First-principles data

At the MACE-MPA-0 (machine-learned potential) level, neutral Sn on the Ti site in Sn2TiSe6 (No. 164) (36-atom supercell, elemental reference states) (remark: doubtful: it includes the strain energy of another functional's geometry) shows a formation energy of 2.24 eV.